Crystal & Space group & Theory & Volume [Å³/atom] \\
\hline
Zr2VAl3 & R-3m & HSE06 & 18 \\